Computed values

Compound	Symmetry	Case	Functional	Remark	Highest zone-center phonon [cm⁻¹]
CaLiGe	P6₃/mmc	-	PET-OMat-S (machine-learned potential)	without LO-TO splitting	365
Rh₃NiAl₄	P4/mmm	-	SevenNet-0 (machine-learned potential)	without LO-TO splitting	365
PbSiGe₂	Pmm2	-	DFT (PBEsol)	without LO-TO splitting	338
RbK₄CuAs₂	R3̄m	-	DFT (PBEsol)	without LO-TO splitting	270
Sc₂NiVO₆	R3	-	MACE-MPA-0 (machine-learned potential)	without LO-TO splitting	638
NbAl3CN3	P3m1	-	PET-OMat-S (machine-learned potential)	without LO-TO splitting	748
NaBeAs	P4/nmm	-	DFT (PBEsol)	without LO-TO splitting	534
Rh₂Au₄In₇Sn	Pm	-	PET-OMat-S (machine-learned potential)	without LO-TO splitting	180
VMnFeAl	F4̄3m	-	MACE-MPA-0 (machine-learned potential)	without LO-TO splitting	348
ThS2	P4/nmm	-	DFT (PBEsol)	without LO-TO splitting	339
BaZnCd₆	P4/mmm	-	hybrid DFT (HSE06)	without LO-TO splitting	151
CSe₂	Pa3̄	pressure: 3 GPa	r2SCAN+rVV10	without LO-TO splitting	1316
Ca₂PbO₄	I4/mmm	-	SevenNet-l3i5 (machine-learned potential)	without LO-TO splitting	588
InBN₂	P3m1	fixed GaBN₂ cell	DFT (PBEsol)	without LO-TO splitting	1395
CuTi4Al5	P4/mmm	-	hybrid DFT (HSE06)	without LO-TO splitting	312
TaPt₂	Fd3̄m	-	DFT (PBEsol)	without LO-TO splitting	313
C₆H₄F₄Br₂N₂	P1̄	-	rVV10	without LO-TO splitting	3110
Rb₂GeBr₂I₂	I4/mmm	-	PET-OMat-S (machine-learned potential)	without LO-TO splitting	89
Co₃Ga₂Sn₂	R3̄m	-	PET-OMat-S (machine-learned potential)	without LO-TO splitting	237
IrCo2CuAl4	R-3m	-	PET-OMat-S (machine-learned potential)	without LO-TO splitting	345
Co₃PtSe₄S₄	C2/m	-	rVV10	without LO-TO splitting	321
Ba₂TlNbO₆	R3̄	-	DFT (PBEsol)	without LO-TO splitting	754
Mn₅CoZn₄	P4/mmm	-	DFT (PBEsol)	without LO-TO splitting	276
Nb5VCoCu	Pmm2	-	DFT (PBEsol)	without LO-TO splitting	302
Mo₂Ag₂CoAl₃	P4mm	-	PET-OMat-S (machine-learned potential)	without LO-TO splitting	368
Sc2Ag	I4/mmm	-	MACE-MPA-0 (machine-learned potential)	without LO-TO splitting	166
Ba2GaNbO6	P4/mmm	-1.6% uniaxial strain along [100]	DFT (PBEsol)	without LO-TO splitting	681
Sc₆SnGeO₄	C2/m	-	SevenNet-l3i5 (machine-learned potential)	without LO-TO splitting	372
KCdCO₃Cl	P6̄m2	-	SevenNet-l3i5+D3(BJ) (machine-learned potential)	without LO-TO splitting	1381
CePdAs₂	P4/nmm	-	DFT (r2SCAN)	without LO-TO splitting	198
Mg₂NaAlTe₄	I4̄2m	-	MACE-MPA-0 (machine-learned potential)	without LO-TO splitting	287
TaVW2C3	R3m	-	PET-OMat-S (machine-learned potential)	without LO-TO splitting	690